{"formula": "Zr5Te4", "sg": "I4/m, No. 87", "case": "Ti_Zr (7-fold site), on 1 of 15 sublattice sites", "xc": "DFT (PBEsol)", "ΔE_sub [eV]": 0.47}
{"formula": "Y5Si3", "sg": "P63/mcm, No. 193", "case": "Na_Y (15-fold site), on 1 of 20 sublattice sites", "xc": "r2SCAN meta-GGA", "ΔE_sub [eV]": 1.74}
{"formula": "Cr2MnPd9", "sg": "P4/mmm, No. 123", "case": "Cu_Pd (site 3 of 4), on 1 of 36 sublattice sites", "xc": "DFT (PBEsol)", "ΔE_sub [eV]": 0.03}
{"formula": "TiNbFe4", "sg": "F-43m, No. 216", "case": "Cu_Fe, on 1 of 16 sublattice sites", "xc": "DFT (PBEsol)", "ΔE_sub [eV]": 0.60}
{"formula": "Zr2PdNi3Al2", "sg": "P3m1, No. 156", "case": "Sn_Al (next to 3 Ni and 3 Pd), on 1 of 8 sublattice sites", "xc": "r2SCAN meta-GGA", "ΔE_sub [eV]": 0.54}
{"formula": "Mg2Cd2ZnS5", "sg": "Cm, No. 8", "case": "Cu_Zn, on 1 of 5 sublattice sites", "xc": "DFT-LDA", "remark": "doubtful: it includes the strain energy of another functional's geometry", "ΔE_sub [eV]": 2.08}
{"formula": "Sc2ZnO4", "sg": "R3m, No. 160", "case": "F_O (site 2 of 4), on 1 of 16 sublattice sites", "xc": "MS-PBEl", "remark": "doubtful: it includes the strain energy of another functional's geometry", "ΔE_sub [eV]": 1.80}
{"formula": "L21 HfNi2Sn", "case": "Ta_Hf, on 1 of 8 sublattice sites", "xc": "MS0", "remark": "doubtful: it includes the strain energy of another functional's geometry", "ΔE_sub [eV]": 1.12}